With PBE, we obtain for GeTiCSn [Pmm2] a density of states within about 0.2 eV of the Fermi level of 0.592 states/eV per atom and a mean Fermi velocity of 3.722 10⁵ m/s.